Calculated properties

| Formula | Case | Method | Remark | In 3d5/2 core ionization energy (relative to the vacuum level of the surface with no adsorbate, calibrated using one experimental peak) [eV] |
|---|---|---|---|---|
| hydroxylated bixbyite In2O3(111), with 3.4 bridging OH per nm² | surface In atom (bonded to 5 O, and to F of the adsorbate; 1.4 Å below the adsorbate-free surface's top heavy atom; one of 2 alike) beside the adsorbed product of the step O-H* + WF6 → O-WF5* + HF, coverage 0.56 per nm² | PBEsol ΔSCF on r2SCAN+rVV10 geometries | its lab check passed, but had no case like this; its calibration, in a metal, may not carry over; the product may have lower forms | 448.51 |